Calculated properties

cubic Sr2TiAlO6 (Fm-3m) | SCAN | density of states within about 0.2 eV of the Fermi level: 0.420 states/eV per atom